First-principles data

Crystal	Space group	Functional	EFG tensor eigenvalue V$_{zz}$ for Hf [×10²¹ V/m²]	η$_{Q}$(Hf)	Hf NQCC (absolute value) [MHz]	Highest Hf NQR frequency [MHz]	EFG tensor eigenvalue V$_{zz}$ for Ta [×10²¹ V/m²]	η$_{Q}$(Ta)
HfTaSb	I4/mmm	r²SCAN	-18.9	0.00	1539	330	-28.8	0.09